First-principles data

AcRu2Ge2 in P4/nmm, (101) surface
functional: r²SCAN
surface energy: 1.4 J/m²

Cs$_2$PbTe$_2$ in P$\bar{1}$, (01$\bar{1}$)-oriented surface
functional: r²SCAN
surface energy: 0.1 J/m²

InGaI4 in Pnna, (111) surface
functional: r2SCAN+rVV10
surface energy: 0.2 J/m²

ScTi2Tc4 in R-3m, (02-21) surface
functional: r²SCAN
surface energy: 2.8 J/m²

YAl$_3$C$_3$ in Pbca, (011)-oriented surface
functional: r²SCAN
remark: perhaps lowered by a distortion
surface energy: 2.1 J/m²

YCu$_2$ in P6/mmm, (11$\bar{2}$2)-oriented surface
functional: r²SCAN
surface energy: 1.3 J/m²

NaPaO$_3$ in Pnma, (101)-oriented surface
functional: r²SCAN
surface energy: 1.1 J/m²

Gd8AgGa7O24 in P-1, (1-10) surface
functional: r²SCAN
surface energy: 1.3 J/m²